Calculated properties

formula & space group & functional & DOS at the Fermi level [per eV per atom] \\
\hline
SrCaIr4 & F-43m & r²SCAN & 0.61 \\
HfRh$_{4}$Si$_{2}$ & Pnma & r²SCAN & 0.43 \\
Sc$_{3}$Pd$_{4}$Si$_{4}$ & Immm & r²SCAN & 0.49 \\
La2PdAu4Ga3 & P-4m2 & r²SCAN & 0.56 \\
Y6Se3S2 & R-3m & r2SCAN+rVV10 & 0.45 \\
La$_{2}$Rh$_{3}$ZnAs$_{4}$ & P-4m2 & r²SCAN & 0.38 \\
Nb$_{5}$VRh$_{2}$ & P-4m2 & r²SCAN & 0.57 \\
Pd$_{3}$CuGa$_{4}$ & R3 & r²SCAN & 0.17 \\
Ta$_{2}$NiPd$_{9}$ & P4/mmm & r²SCAN & 0.32 \\
LaIr$_{2}$Zn$_{2}$ & P4/mmm & r²SCAN & 0.46 \\
LaPd$_{4}$CuZn$_{2}$ & R-3m & r²SCAN & 0.43 \\
La$_{3}$ZnIn$_{3}$ & C2/m & r²SCAN & 0.56 \\
Sc2HfP & Cmcm & r²SCAN & 0.66 \\
CsTlAgTe$_{2}$ & C2/m & r2SCAN+rVV10 & 0.15 \\
BaCu2As2 & P4/mmm & r²SCAN & 0.38 \\
TbAsSe & Pnma & r²SCAN & 0.005 \\
Mn$_{5}$Rh$_{6}$Si & Immm & r²SCAN & 0.45 \\
Co$_{5}$Ni$_{4}$ & I4/mmm & r²SCAN & 0.87 \\
Mg$_{8}$Ir$_{2}$Au & C2/m & r²SCAN & 0.34 \\
MoRhPd2 & R3m & r²SCAN & 0.88 \\
YPt$_{3}$Zn$_{2}$ & P6/mmm & r²SCAN & 0.43 \\
Ta$_{7}$Nb$_{2}$Rh$_{2}$ & P-1 & r²SCAN & 0.75 \\
Pt$_{2}$NiGe & I4/mcm & r²SCAN & 0.20 \\
Ba$_{2}$MgAg$_{6}$Zn & C2/m & r²SCAN & 0.50 \\
TiNbN$_{2}$ & P4/mmm & r²SCAN & 0.44 \\
Ca$_{3}$CoC$_{4}$ & C2/m & r²SCAN & 0.17 \\
Y$_{2}$ZrRh$_{2}$ & Immm & r²SCAN & 0.87 \\
PdPtAuB & R3m & r²SCAN & 0.24 \\
Sr$_{4}$Pd$_{2}$Ag$_{3}$ & C2/m & r²SCAN & 0.50 \\
YMgCu$_{2}$Ge$_{2}$ & P-3m1 & r²SCAN & 0.33 \\
AuInSn & Pnma & r²SCAN & 0.30 \\
Ca$_{3}$Zn$_{8}$ & Immm & r²SCAN & 0.51 \\